MgIn<sub>2</sub>HfO<sub>6</sub> [P-3m1], Mg-site Bi, 1/4 substitution
functional: optB88-vdW
calculated widest gap near the Fermi level: 0.759 eV
calculated gap between filled and empty levels: 0.000 eV

NiCo<sub>2</sub>S<sub>4</sub> [I4<sub>1</sub>/amd], Co-site Sn, 1/8 substitution
functional: DFT-PBE
density of states within about 0.4 eV of the Fermi level: 0.583 states/eV per atom

Sc<sub>2</sub>CO [P-6m2]
functional: DFT-PBEsol
volume: 13.7 Å³/atom

Tl2O, N substituting for O in a sheet, 11.1% N
functional: DFT-PBEsol
electron affinity: 4.53 eV